ordered Ga0.125Al0.875P [Pm, #6], uniaxially strained by -2% along [010]; LAK; calculated bandgap: 2.30 eV
WReSTe3 [P3m1]; revPBE; calculated bandgap: 0.00 eV
zinc-blende CdTe, uniaxially strained by -1.2% along [110]; GLLB-SC; calculated bandgap: 1.28 eV; vs experiment: unstrained CdTe (zinc blende, F-43m): band gap = 1.5 eV
cubic Co3O4; WC (remark: not the ground state; doubtful: the gap is so narrow that the bands may be crossed or inverted); calculated bandgap: 0.13 eV
YScO3 [Imma]; PBEsol; calculated bandgap: 3.58 eV; vs experiment: YScO3 (phase not stated): band gap = 5.8 eV (film, co-sputtered on Ge)
ordered Ga0.5Al0.5As [P3m1, #156]; GW (G0W0@LDA); calculated bandgap: 1.03 eV
Li3Pb [Fm-3m, #225]; PBE; calculated bandgap: 0.00 eV
KYHf2Se6 [Amm2]; PBEsol; calculated bandgap: 0.20 eV